Computed values

When an Al atom (in C4H10AlO; bonded to O and C, and to 3 O of the surface) of the adsorbed product of the step O-H* + AlMe2(OiPr) → O-AlMe(OiPr)* + CH4 on α-Al₂O₃(0001) chlorinated to 5.1 terminal Cl and 5.1 bridging OH per nm² (coverage 0.73 per nm²) is calculated with PBEsol ΔSCF on r²SCAN+rVV10 geometries (remark: its lab check passed, but had no case like this; the product may have lower forms), the aluminum 2p3/2 core-electron binding energy shift (ΔCEBE) from the same level in the substrate is -0.03 eV.